At the rev-vdW-DF2 level, the decomposition of surface-bound NH2N to surface-bound NH2 and nitrogen adatom on Rh(100) shows a length of the breaking N-N bond at the TS of 1.98 Å, a ν_imag of the transition state (magnitude, slab frozen) of 349 cm^-1, a q_Bader(ads) at the TS of -0.59 e and a ΔZPE‡ (forward) of -0.05 eV.

According to rev-vdW-DF2, the reaction N2O* → NO* + N* on Ir(111) precovered with 1.9 (MeCp) per nm² (1.61 nm² cell) (remark: the barrier may be too high, as the path starts above the reactants' lowest state) has a length of the breaking N-N bond at the TS of 1.73 Å, a ν_imag of the transition state (magnitude, slab frozen) of 40 cm^-1, a q_Bader(ads) at the TS of -0.77 e and a ΔZPE‡ (forward) of -0.03 eV.